DFT results

Q: What does HSE06 ΔSCF on r2SCAN geometries give for the F-Zn pair (F_O–Zn_Al) in α-Al2O3 [R-3c] (charge 0, atom: F with 3 Al at 1.89 to 2.15 Å and 1 Zn at 2.36 Å, part of the defect) (remark: such values missed their lab check, which had only other elements)?
A: The core-level F 1s binding-energy shift (relative to F on O's site at charge +1) is -0.72 eV.

Q: What does r2SCAN ΔSCF on r2SCAN+rVV10 geometries give for an F atom (in C4F4; bonded to C, and to Zr of the surface) of reacted hexafluorobutadiene (split into C4F4 (on O and Zr) and 2 × F (on Zr)) on clean (-111)-oriented monoclinic ZrO2 surface (adsorption density 0.75 nm⁻²) (remark: not checked against measurements; other products may be lower)?
A: The core-level F 1s binding-energy shift (relative to F bonded to C in gaseous C4F6, 1.31 Å from its heavy neighbour) is -3.20 eV, the initial-state part of the F 1s shift (relative to F bonded to C in gaseous C4F6, 1.31 Å from its heavy neighbour) is -1.09 eV and the final-state (screening) part of the F 1s shift (relative to F bonded to C in gaseous C4F6, 1.31 Å from its heavy neighbour) is -2.11 eV.

Q: What does r2SCAN ΔSCF on r2SCAN+rVV10 geometries give for an F atom (in F3S; bonded to S; F-S 1.61 Å) of reacted SF6 (split into F3S (on Si) and 3 × F (on Si)) on clean Si(100)-p(2×2) surface with asymmetric dimers (adsorption density 0.85 nm⁻²) (remark: not checked against measurements; other products may be lower; less sure, as electrons probably drifted into a level that the hole pulls down)?
A: The core-level F 1s binding-energy shift (relative to F bonded to S in gaseous SF6) is -3.61 eV and the final-state (screening) part of the F 1s shift (relative to F bonded to S in gaseous SF6) is -3.08 eV.

Q: What does r2SCAN ΔSCF on r2SCAN+rVV10 geometries give for an F atom (in F5W; bonded to W, and to Hf of the surface; F-W 2.12 Å, F-surface Hf 2.10 Å) of reacted WF6 (split into F5OW (with O from the slab, on Hf) and F (on Hf)) on clean (001)-oriented monoclinic HfO2 surface (adsorption density 0.95 nm⁻²) (remark: not checked against measurements; the surface is metastable, as it has a lower form; other products may be lower)?
A: The core-level F 1s binding-energy shift (relative to F bonded to W in gaseous WF6) is -1.76 eV, the initial-state part of the F 1s shift (relative to F bonded to W in gaseous WF6) is -0.70 eV and the final-state (screening) part of the F 1s shift (relative to F bonded to W in gaseous WF6) is -1.06 eV.

Task: estimate the r2SCAN ΔSCF on r2SCAN+rVV10 geometries result for an F atom (in C4F5; bonded to C; F-C 1.42 Å; one of 4 alike) of reacted hexafluorobutadiene (split into C4F5 (on Ni and Si) and F (on Si)) on pristine NiSi(010) in the Pnma setting with b as the smallest lattice parameter (adsorption density 0.89 nm⁻²) (remark: not checked against measurements; the thin slab distorts; the surface is metastable, as it has a lower form; other products may be lower).
Answer: core-level F 1s binding-energy shift (relative to F bonded to C in gaseous C4F6, 1.31 Å from its heavy neighbour, after adding the adsorbate-free surface's work function) -4.31 eV, initial-state part of the F 1s shift (relative to F bonded to C in gaseous C4F6, 1.31 Å from its heavy neighbour, after adding the adsorbate-free surface's work function) -1.38 eV and final-state (screening) part of the F 1s shift (relative to F bonded to C in gaseous C4F6, 1.31 Å from its heavy neighbour, after adding the adsorbate-free surface's work function) -2.93 eV

Q: What does r2SCAN ΔSCF give for the F-P pair (F_O–P_Si) in α-quartz SiO2 [P3_221] (charge 0, atom: F with 1 Si at 1.58 Å, part of the defect) (remark: such values missed their lab check, which had only other elements)?
A: The core-level F 1s binding-energy shift (relative to F on O's site at charge +1) is -4.14 eV, the initial-state part of the F 1s shift (relative to F on O's site at charge +1) is -4.34 eV and the final-state (screening) part of the F 1s shift (relative to F on O's site at charge +1) is 0.20 eV.

Q: What does HSE06 ΔSCF on r2SCAN+rVV10 geometries give for an F atom (in C2F3O2; bonded to C; one of 3 alike) of reacted CF3COOH (split into C2F3O2 (on Si) and H (on N)) on a-Si3N4 with 4.3 NH2 sites and 4.3 NH sites per nm² of surface (adsorption density 0.86 nm⁻²) (remark: not checked against measurements; one small patch, and a learned potential made the glass; the surface is metastable, as it has a lower form; other products may be lower)?
A: The core-level F 1s binding-energy shift (relative to F bonded to C in gaseous CF3COOH) is -1.68 eV.

Q: What does PBEsol ΔSCF on r2SCAN+rVV10 geometries give for an F atom (bonded to B, and to Ir of the surface) of intact adsorbed BF3 on Ir(111), with a quarter layer of O in fcc hollows (2×2) (coverage 0.98 per nm²) (remark: not checked against measurements; a bond of the surface opens)?
A: The core-level F 1s binding-energy shift (relative to F bonded to B in gaseous BF3, after adding the adsorbate-free surface's work function) is -4.63 eV.

Q: What does r2SCAN ΔSCF on r2SCAN+rVV10 geometries give for an F atom (bonded to Mo; F-Mo 1.84 Å) of intact adsorbed MoF6 on O-terminated TiN(111) (1 ML of O on the sites of the next N layer, with H on one third of the O atoms) (adsorption density 1.08 nm⁻²) (remark: not checked against measurements; an idealized termination; may be in another magnetic state; a bond of the surface opens)?
A: The core-level F 1s binding-energy shift (relative to F bonded to Mo in gaseous MoF6, after adding the adsorbate-free surface's work function) is -5.71 eV, the initial-state part of the F 1s shift (relative to F bonded to Mo in gaseous MoF6, after adding the adsorbate-free surface's work function) is -2.15 eV and the final-state (screening) part of the F 1s shift (relative to F bonded to Mo in gaseous MoF6, after adding the adsorbate-free surface's work function) is -3.56 eV.

Task: estimate the PBEsol ΔSCF on r2SCAN geometries result for the F-vacancy pair (F_O–V_Sn) in rutile SnO2 (charge -3, atom: F with 2 Sn at 2.04 to 2.08 Å, part of the defect) (remark: such values missed their lab check, which had only other elements).
Answer: core-level F 1s binding-energy shift (relative to F on O's site at charge +1) -2.13 eV

Task: estimate the HSE06 ΔSCF on r2SCAN geometries result for the C-F pair (C_S–F_S) in 2H-MoS2 [P6_3/mmc] (2H polytype, at the measured lattice, charge -1, atom: F with 3 Mo at 2.23 to 2.79 Å, 1 C at 2.51 Å and 2 S at 2.87 Å, part of the defect) (remark: such values missed their lab check, which had only other elements).
Answer: core-level F 1s binding-energy shift (relative to F on S's site at charge -1) -0.30 eV

Task: estimate the PBEsol ΔSCF on r2SCAN geometries result for O on F's site next to O on F's site in CaF2 [Fm-3m] (charge 0, atom: F with 4 Ca at 2.30 to 2.46 Å, 3.1 Å from the defect) (remark: such values missed their lab check, which had only other elements).
Answer: core-level F 1s binding-energy shift (relative to the perfect crystal) 0.13 eV

Q: What does r2SCAN ΔSCF on r2SCAN+rVV10 geometries give for an F atom (bonded to Ti, and to Ru of the surface) of intact adsorbed TiF4 on clean RuAl(110) surface (adsorption density 1.00 nm⁻²) (remark: not checked against measurements)?
A: The core-level F 1s binding-energy shift (relative to F bonded to Ti in gaseous TiF4, after adding the adsorbate-free surface's work function) is -4.12 eV, the initial-state part of the F 1s shift (relative to F bonded to Ti in gaseous TiF4, after adding the adsorbate-free surface's work function) is -1.12 eV and the final-state (screening) part of the F 1s shift (relative to F bonded to Ti in gaseous TiF4, after adding the adsorbate-free surface's work function) is -3.00 eV.

Q: What does HSE06 ΔSCF on r2SCAN geometries give for the F-F pair (F_N–F_N) in GaN (charge +2, atom: F with 3 Ga at 2.03 to 2.11 Å, 1 N at 2.51 Å and 1 F at 2.53 Å, part of the defect) (remark: such values missed their lab check, which had only other elements)?
A: The core-level F 1s binding-energy shift (relative to F on N's site at charge +2) is -0.99 eV.

Q: What does RPBE ΔSCF on r2SCAN+rVV10 geometries give for an F atom (bonded to C, and to Ru of the surface) of intact adsorbed CF2 on pristine Ru(0001) (adsorption density 0.99 nm⁻²) (remark: not checked against measurements)?
A: The core-level F 1s binding-energy shift (relative to F bonded to C in gaseous CF2, after adding the adsorbate-free surface's work function) is -5.41 eV.

Task: estimate the r2SCAN ΔSCF on r2SCAN+rVV10 geometries result for an F atom (bonded to 2 Rh of the surface) of reacted NF3 (split into N (on Rh) and 3 × F (on Rh)) on pristine Rh(111) (adsorption density 1.01 nm⁻²) (remark: not checked against measurements; other products may be lower).
Answer: core-level F 1s binding-energy shift (relative to F bonded to N in gaseous NF3, after adding the adsorbate-free surface's work function) -7.23 eV, initial-state part of the F 1s shift (relative to F bonded to N in gaseous NF3, after adding the adsorbate-free surface's work function) -2.95 eV and final-state (screening) part of the F 1s shift (relative to F bonded to N in gaseous NF3, after adding the adsorbate-free surface's work function) -4.28 eV

Q: What does HSE06 ΔSCF on r2SCAN+rVV10 geometries give for an F atom (bonded to B; one of 2 alike) of intact adsorbed BF3 on amorphous InGaZnO4 surface with OH at an areal density of 6.9 nm⁻² (adsorption density 0.86 nm⁻²) (remark: not checked against measurements; one small patch, and a learned potential made the glass; the surface is metastable, as it has a lower form; partly dissociated, with a bond stretched by over 18%; a bond of the surface opens)?
A: The core-level F 1s binding-energy shift (relative to F bonded to B in gaseous BF3) is -4.03 eV.

Task: estimate the PBEsol ΔSCF on r2SCAN+rVV10 geometries result for an F atom (bonded to H, and to Mo of the surface; donating an H bond to O) of intact adsorbed HF on O-covered Mo(110) (0.50 ML, threefold sites, 2×1) (adsorption density 0.89 nm⁻²) (remark: not checked against measurements; at best metastable, as a reacted form is lower).
Answer: core-level F 1s binding-energy shift (relative to F bonded to H in gaseous HF, after adding the adsorbate-free surface's work function) -3.19 eV

Task: estimate the PBEsol ΔSCF on r2SCAN+rVV10 geometries result for an F atom (bonded to Ta of the surface; one of 3 alike) of reacted ClF3 (split into Cl (on Ta) and 3 × F (on Ta)) on bare cubic TaN(100), distorted (coverage 0.65 per nm²) (remark: not checked against measurements; the thin slab distorts; the surface is metastable, as it has a lower form; the slab is probably too thin, so it may be 0.4 eV off; other products may be lower).
Answer: core-level F 1s binding-energy shift (relative to F bonded to Cl in gaseous ClF3, the mean over its unlike such atoms, after adding the adsorbate-free surface's work function) -5.45 eV